Compound	Symmetry	System	Method	Remark	Result
pristine Ir(111)	-	band of the C-C stretch of CH3 bonded to C (mixed with the bend of CH bonded to two C and Ru; one mode per cell) at the reacting site after the step Ru(EtCp)2 → C14H17Ru* + H* (Ru(EtCp)2 dissociates at a C-H bond of an ethyl's CH3), 1.0 nm² cell	DFT-PBEsol	the product may have lower forms	mean length of the stretching bonds 1.526 Å
amorphous InGaZnO_x (In/Ga/Zn molar ratio 2/3/1)	-	Ga atom (neighbours O at 1.82, 1.83, 1.84 and 1.88 Å; nearest metal Ga at 3.04 Å; 2.37 Å from the defect) at interstitial H (charge +1; as a hydroxyl; nearest metals Ga at 2.4 Å, In at 2.5 Å, Ga at 2.5 Å, Ga at 2.8 Å and Ga at 3.0 Å)	HSE06 ΔSCF on r2SCAN geometries	not checked against measurements; a learned potential made the glass; includes a lasting rearrangement of the glass; without the cell's charged background, about 0.2 eV higher per unit of positive charge	core-level Ga 2p binding-energy shift (relative to its element's mean in the defect-free film) 0.17 eV
reactant complex of the gas-phase ligand exchange ScCp2Cl + Si2H6 → ScHCp2 + SiH3SiH2Cl	-	singlet	ωB97X-D3(BJ)	-	Sc-Cl distance (bond that the reaction breaks) 2.41 Å; Sc-Cl Mayer bond order (bond that the reaction breaks) 0.87; Si-H distance (bond that the reaction breaks) 1.50 Å; Si-H Mayer bond order (bond that the reaction breaks) 0.74; Sc-H distance (bond that the reaction forms) 2.12 Å; Sc-H Mayer bond order (bond that the reaction forms) 0.20
amorphous CaMgSi2O6	-	reaction Si-O + HF → Si-F + H-O of one molecule with one Si-O bond, at one 1.67 Å bond picked as typical, with the attacked Si bonded to 4 O, and the leaving O to 2 Si and 1 Ca at angles of 88° and 111° to the bond	transition-state theory on r2SCAN+rVV10	not checked against measurements; a learned potential made the glass; other bonds change too; may be several orders of magnitude too high; the search is unsure in glasses with a metal; rough, as the saddle's unstable mode wasn't resolved; no tunnelling or back reaction	log10 of the rate per bond in s⁻¹ (in equilibrium with the gas at 1 bar, 25 °C) -8.7
gaseous SiH2(NH2)2	-	name: diaminosilane	binary-encounter-Bethe (BEB) theory on G0W0 levels//ωB97X-D3(BJ)	not checked against measurements	total electron-impact ionization cross section at 10 eV 0.0110 Å²; total electron-impact ionization cross section at 12 eV 0.461 Å²; total electron-impact ionization cross section at 15 eV 1.52 Å²; total electron-impact ionization cross section at 20 eV 3.65 Å²; total electron-impact ionization cross section at 30 eV 6.73 Å²; total electron-impact ionization cross section at 50 eV 9.16 Å²
surface-hydroxylated m-HfO<sub>2</sub>(-111) (2.3 OH_t and 2.3 OH_br per nm²)	-	C atom (bonded to H, O and 2 C; one of 4 alike) of intact adsorbed Hf(OiPr)4, coverage 0.57 per nm²	r2SCAN ΔSCF on r2SCAN+rVV10 geometries	not checked against measurements	core-level C 1s binding-energy shift (relative to C bonded to H, O and 2 C in gaseous Hf(OiPr)4) -0.35 eV; initial-state part of the C 1s shift (relative to C bonded to H, O and 2 C in gaseous Hf(OiPr)4) 0.46 eV; final-state (screening) part of the C 1s shift (relative to C bonded to H, O and 2 C in gaseous Hf(OiPr)4) -0.81 eV
rutile GeO<sub>2</sub>	P4<sub>2</sub>/mnm	N<sub>O</sub>-H<sub>i</sub> complex, charge +1, Cs symmetry	DFT-r2SCAN	-	bond length H-O (at the defect) 0.989 Å; distance H···O (to the nearest acceptor that the defect's H faces) 1.91 Å; mean distance from N to 3 Ge neighbours (for the defect's N) 1.914 Å; net spin moment 1 μB
amorphous In-Zn mixed oxide with a molar In-to-Zn ratio of 1:2	-	O atom (bonded to 1 In and 3 Zn; 2.81 Å from the defect) at interstitial H (charge +1; as a hydroxyl; nearest metals Zn at 2.4 Å, Zn at 2.5 Å, Zn at 2.6 Å, In at 2.7 Å and Zn at 3.0 Å)	DFT-r2SCAN	such values missed their lab check; a learned potential made the glass	quadrupole coupling C_Q of ¹⁷O 2.09 MHz; field-gradient asymmetry η 0.67
fluorinated (-111) facet of m-ZrO<sub>2</sub> carrying 18.0 F per square nanometre	-	ligand transfer F* + Al(C2H5)3 → C2H5* + AlF(C2H5)2, which hands C2H5 to a top Zr atom (originally bonded to 5 F and 3 O), 1.33 nm² cell	rev-vdW-DF2//r2SCAN+rVV10	r2SCAN+rVV10 missed its lab check on barriers; a higher saddle may lie on the way; a lower path may exist; a more strongly bound state lies off this path; the starting site has a lower form; the surface is metastable, as it has a lower form	overall barrier (largest rise from any state to a later one, desorption included) 1.30 eV
near-interfacial V_O in an amorphous La<sub>2</sub>O<sub>3</sub>/HfO<sub>2</sub> bilayer, both layers amorphous	-	0.4 Å into the amorphous La2O3 from interface 2, at a site bonded to 1 Hf + 3 La	DFT-HSE06	one site in one model; the defect moves or rebonds away from this site; a lower structure may be missing; this method missed its lab check; includes rebonding	vertical level above valence band of amorphous La2O3 (charge +2 to +1) 4.33 eV; vertical level above valence band of amorphous La2O3 (charge +1 to +2) 2.13 eV; mass-weighted displacement ΔQ between the charge states (+2/+1) 8.2 amu^½ Å
amorphous In-Zn mixed oxide with a molar In-to-Zn ratio of 2:1	-	In atom (with a share of the trapped electrons; neighbours O at 2.12, 2.15, 2.18 and 2.20 Å; nearest metal In at 2.77 Å; 4.55 Å from the defect) at interstitial H (charge -1; as a hydroxyl; nearest metals In at 2.5 Å, Zn at 2.5 Å, In at 2.6 Å, In at 2.7 Å and In at 3.0 Å)	LAK on r2SCAN geometries	such values missed their lab check, which had only other elements; a learned potential made the glass; it may ionize in a larger cell; metals trap two of the electrons, and in HSE06 such forms are almost never as stable as charge +1	quadrupole coupling C_Q of ¹¹⁵In -162 MHz; field-gradient asymmetry η 0.56
gaseous MnEt(CO)4	-	name: tetracarbonyl(ethyl)manganese	ωB97X-D3(BJ)	-	zero-point energy 2.736 eV
amorphous In-Zn mixed oxide with a molar In-to-Zn ratio of 1:5	-	Zn atom (bonded to 4 O; 3.32 Å from the defect) at an O vacancy (charge +2; the missing O was bonded to 1 In and 3 Zn; nearest metals Zn at 2.2 Å, In at 2.3 Å, Zn at 2.3 Å, Zn at 2.5 Å and Zn at 3.3 Å)	DFT-r2SCAN	such values missed their lab check; a learned potential made the glass	quadrupole coupling C_Q of ⁶⁷Zn 19.8 MHz; field-gradient asymmetry η 0.54
polar orthorhombic (Pca21) HfO2 with La on 6.25% of the cation sites and Ta on 6.25% of the cation sites	-	(001) film at 0% biaxial strain, one quasi-random Hf28La2Ta2O64 cell, uniform polarization reversal with oxygen crossing the cation planes, through Pbcm	DFT (LDA)	not checked against measurements	switching barrier 152.4 meV per formula unit; energy of the reversed state relative to the start, with the dopants left in place 0.0 meV per formula unit; spontaneous polarization (half the charge switched along c) 68.4 μC/cm²
θ-Al<sub>2</sub>O<sub>3</sub>	-	F<sub>O</sub>-Mg<sub>Al</sub> complex, charge -1, spin 1/2, on the O site with 3 Al at a mean 1.83 Å and the Al site with 6 O at a mean 1.93 Å, about C1 symmetry, nucleus: Mg with 5 O at 1.97 to 2.16 Å and 1 F at 2.14 Å, part of the defect, 3.23 Å from the atom with the most spin	DFT-HSE06	this charge is never the stable one; the isotropic part lacks core polarization	isotropic ²⁵Mg hyperfine coupling a -3.49 MHz; axial ²⁵Mg hyperfine coupling b (A∥ = a + 2b) -0.44 MHz
t-phase (P42/nmc) Hf<sub>0.5</sub>Zr<sub>0.5</sub>O<sub>2</sub> with an uncompensated O-vacancy concentration of 1.56% of O sites	-	clamped to the polar phase's (111) plane at 0% biaxial strain, in its own lowest orientation, one quasi-random Hf16Zr16O63 cell	DFT-r2SCAN	the same calculation in r2SCAN+rVV10 missed its lab check	energy relative to the polar Pca21 film 54.3 meV per formula unit